DFT results

Compound  Space group  Method  Volume [A^3/atom]
orthorhombic BaPb4Te2S3  Imm2  DFT-HSE06  31.1
orthorhombic Ru4AlGe5  Amm2  DFT-PBEsol  14.1
monoclinic Ba3Sr2CaPd3Ag3  C2  DFT-PBEsol  29.1
orthorhombic TiTaNi2Si4  Pmm2  HSE12  13.2